DFT results

[r2SCAN+U] Ca2Cr2O5 (Ima2), at 600 K: percentage ratio of third-order to harmonic forces under classical thermal sampling = 22, Γ_4ph as a percentage of Γ_total for heat-carrying phonons = 21, percentage of κ_lat carried by phonon coherences = 41
[r2SCAN+U] MnAlO(PO₄) (P2₁/c, #14), T/K = 300: percentage ratio of third-order to harmonic forces under classical thermal sampling = 13, Γ_4ph as a percentage of Γ_total for heat-carrying phonons = 13, percentage of κ_lat carried by phonon coherences = 8
[r2SCAN] RhSnSbO6 (P42nm), at 300 K: percentage ratio of third-order to harmonic forces under classical thermal sampling = 13, Γ_4ph as a percentage of Γ_total for heat-carrying phonons = 5, percentage of κ_lat carried by phonon coherences = 1
[r2SCAN+U] NiSi(BO₃)₂ (R3̄, #148), T/K = 600: percentage ratio of third-order to harmonic forces under classical thermal sampling = 15, Γ_4ph as a percentage of Γ_total for heat-carrying phonons = 7, percentage of κ_lat carried by phonon coherences = 6
[r2SCAN+rVV10] Sr2CaBi2 (P-3m1), at 300 K: percentage ratio of third-order to harmonic forces under classical thermal sampling = 20, Γ_4ph as a percentage of Γ_total for heat-carrying phonons = 10, percentage of κ_lat carried by phonon coherences = 8
[r2SCAN+rVV10] SiSe (Cmc2₁, #36), T/K = 300: percentage ratio of third-order to harmonic forces under classical thermal sampling = 15, Γ_4ph as a percentage of Γ_total for heat-carrying phonons = 16, percentage of κ_lat carried by phonon coherences = 1
[r2SCAN+U] Lu2Co(SO4)2(TeO3)2 (P-1), at 600 K: percentage ratio of third-order to harmonic forces under classical thermal sampling = 19, Γ_4ph as a percentage of Γ_total for heat-carrying phonons = 25, percentage of κ_lat carried by phonon coherences = 33
[r2SCAN+U] BiNiIn₂O₆ (R3, #146), T/K = 300: percentage ratio of third-order to harmonic forces under classical thermal sampling = 18, Γ_4ph as a percentage of Γ_total for heat-carrying phonons = 4, percentage of κ_lat carried by phonon coherences = 10
[r2SCAN+U+rVV10] FeBr₃ (R3̄, #148), T/K = 300: percentage ratio of third-order to harmonic forces under classical thermal sampling = 19, Γ_4ph as a percentage of Γ_total for heat-carrying phonons = 9, percentage of κ_lat carried by phonon coherences = 5
[r2SCAN] HoAlO3 (Pnma), at 600 K: percentage ratio of third-order to harmonic forces under classical thermal sampling = 17, Γ_4ph as a percentage of Γ_total for heat-carrying phonons = 9, percentage of κ_lat carried by phonon coherences = 16
[r2SCAN] La₂WN₄ (Fddd, #70), T/K = 300: percentage ratio of third-order to harmonic forces under classical thermal sampling = 14, Γ_4ph as a percentage of Γ_total for heat-carrying phonons = 3, percentage of κ_lat carried by phonon coherences = 5
[r2SCAN+U] GaGeMoO6 (P42nm), at 600 K: percentage ratio of third-order to harmonic forces under classical thermal sampling = 17, Γ_4ph as a percentage of Γ_total for heat-carrying phonons = 6, percentage of κ_lat carried by phonon coherences = 14
[r2SCAN] Na2MoO4 (Fd-3m), at 600 K: percentage ratio of third-order to harmonic forces under classical thermal sampling = 22, Γ_4ph as a percentage of Γ_total for heat-carrying phonons = 23, percentage of κ_lat carried by phonon coherences = 28
[r2SCAN+U] NiZrTeO₆ (P3̄1c, #163), T/K = 600: percentage ratio of third-order to harmonic forces under classical thermal sampling = 19, Γ_4ph as a percentage of Γ_total for heat-carrying phonons = 13, percentage of κ_lat carried by phonon coherences = 20
[r2SCAN] half-Heusler YAuSn (F-43m), at 600 K: percentage ratio of third-order to harmonic forces under classical thermal sampling = 23, Γ_4ph as a percentage of Γ_total for heat-carrying phonons = 11, percentage of κ_lat carried by phonon coherences = 2
[r2SCAN] Ca2LaNbO6 (R3), at 600 K: percentage ratio of third-order to harmonic forces under classical thermal sampling = 24, Γ_4ph as a percentage of Γ_total for heat-carrying phonons = 7, percentage of κ_lat carried by phonon coherences = 30